Calculated properties

With MACE-MPA-0 (machine-learned potential), we obtain for tetragonal Al3Co6MoTi2 (space group P4/mmm, tetragonal) an elastic constant C44 of 108.7 GPa, a Poisson's ratio (Hill average) of 0.316, a longitudinal speed of sound in a polycrystal of 6.425 km/s, a transverse speed of sound in a polycrystal of 3.333 km/s and an elastic Debye temperature of 479.7 K.

Calculations on ReIr3 (space group P63/mmc) with SevenNet-0 (machine-learned potential) yield an elastic constant C44 of 58.16 GPa, a Poisson's ratio (Hill average) of 0.423, a longitudinal speed of sound in a polycrystal of 4.245 km/s, a transverse speed of sound in a polycrystal of 1.552 km/s and an elastic Debye temperature of 214.6 K.

Calculations on rhombohedral Pb3MgS4 (space group R-3m, rhombohedral) with PET-OMAD-S (machine-learned potential) yield an elastic constant C44 of 42.74 GPa, a Poisson's ratio (Hill average) of 0.304, a longitudinal speed of sound in a polycrystal of 3.695 km/s, a transverse speed of sound in a polycrystal of 1.962 km/s and an elastic Debye temperature of 227.7 K.

Calculations on rhombohedral Fe2CoIrSc4 (space group R-3m, rhombohedral) with MACE-MPA-0 (machine-learned potential) yield an elastic constant C44 of 57.47 GPa, a Poisson's ratio (Hill average) of 0.320, a longitudinal speed of sound in a polycrystal of 5.239 km/s, a transverse speed of sound in a polycrystal of 2.696 km/s and an elastic Debye temperature of 357.7 K.

With PBEsol, we obtain for trigonal CrKS2O8 (space group P-3, trigonal) an elastic constant C44 of 21.78 GPa, a largest spin moment on one atom of 2.767 μB, a magnetocrystalline anisotropy (positive for an easy axis) of 0.001 meV/atom, a magnetocrystalline anisotropy per volume (positive for an easy axis) of 0.013 MJ/m³, an orbital moment of the most magnetic element of -0.038 μB and a Poisson's ratio (Hill average) of 0.155.

With MACE-MPA-0 (machine-learned potential), we obtain for LaZnSbS (space group R-3m) an elastic constant C44 of 12.35 GPa, a Poisson's ratio (Hill average) of 0.356, a longitudinal speed of sound in a polycrystal of 3.658 km/s, a transverse speed of sound in a polycrystal of 1.730 km/s and an elastic Debye temperature of 193.3 K.

With PET-OMAD-S (machine-learned potential), we obtain for rhombohedral Ga2Al5P4Bi3 (space group R3m, rhombohedral) an elastic constant C44 of 23.64 GPa, a Poisson's ratio (Hill average) of 0.317, a longitudinal speed of sound in a polycrystal of 4.323 km/s, a transverse speed of sound in a polycrystal of 2.239 km/s and an elastic Debye temperature of 256.4 K.

With PET-OMAD-S (machine-learned potential), we obtain for Sc4AuAg2In (space group R-3m) an elastic constant C44 of 28.23 GPa, a Poisson's ratio (Hill average) of 0.337, a longitudinal speed of sound in a polycrystal of 4.208 km/s, a transverse speed of sound in a polycrystal of 2.085 km/s and an elastic Debye temperature of 257.8 K.

With PET-OMat-S (machine-learned potential), we obtain for rhombohedral Ga3In4P6Sb (space group R3m, rhombohedral) an elastic constant C44 of 29.39 GPa, a Poisson's ratio (Hill average) of 0.265, a Vickers hardness (empirical estimate) of 4.929 GPa, a longitudinal speed of sound in a polycrystal of 4.725 km/s, a transverse speed of sound in a polycrystal of 2.672 km/s and an elastic Debye temperature of 301.3 K.

Calculations on tetragonal GaAg8 (space group I4/mmm, tetragonal) (in the unit cell of Ag8Pb) with PBEsol yield an elastic constant C44 of 31.35 GPa, a Poisson's ratio (Hill average) of 0.374, a longitudinal speed of sound in a polycrystal of 3.261 km/s, a transverse speed of sound in a polycrystal of 1.465 km/s and an elastic Debye temperature of 188.6 K.

Calculations on trigonal Ru2SrO6 (space group P-31m, trigonal) with PBEsol yield an elastic constant C44 of 38.42 GPa, a Poisson's ratio (Hill average) of 0.331, a longitudinal speed of sound in a polycrystal of 5.364 km/s, a transverse speed of sound in a polycrystal of 2.698 km/s and an elastic Debye temperature of 378.6 K.

Calculations on cubic Rh3V (space group Pm-3m, cubic) with HSE06 yield an elastic constant C44 of 226.9 GPa, a Poisson's ratio (Hill average) of 0.241, a longitudinal speed of sound in a polycrystal of 6.918 km/s, a transverse speed of sound in a polycrystal of 4.039 km/s and an elastic Debye temperature of 564.2 K.

With MACE-MPA-0 (machine-learned potential), we obtain for scheelite ErAsO4 an elastic constant C44 of 56.80 GPa, a Poisson's ratio (Hill average) of 0.310, a longitudinal speed of sound in a polycrystal of 5.662 km/s, a transverse speed of sound in a polycrystal of 2.974 km/s and an elastic Debye temperature of 433.9 K.

Calculations on tetragonal Pt6CrMo (space group P4/mmm, tetragonal) with SevenNet-l3i5 (machine-learned potential) yield an elastic constant C44 of 98.53 GPa, a Poisson's ratio (Hill average) of 0.349, a longitudinal speed of sound in a polycrystal of 4.262 km/s, a transverse speed of sound in a polycrystal of 2.050 km/s and an elastic Debye temperature of 275.8 K.

With PET-OMat-S (machine-learned potential), we obtain for Mn4CoAl5 (space group P4/mmm) an elastic constant C44 of 121.9 GPa, a Poisson's ratio (Hill average) of 0.242, a longitudinal speed of sound in a polycrystal of 7.103 km/s, a transverse speed of sound in a polycrystal of 4.142 km/s and an elastic Debye temperature of 582.7 K.

Calculations on tetragonal Al4AgCuNi6 (space group I4/mmm, tetragonal) with PET-OMat-S (machine-learned potential) yield an elastic constant C44 of 101.6 GPa, a Poisson's ratio (Hill average) of 0.374, a longitudinal speed of sound in a polycrystal of 5.404 km/s, a transverse speed of sound in a polycrystal of 2.426 km/s and an elastic Debye temperature of 353.4 K.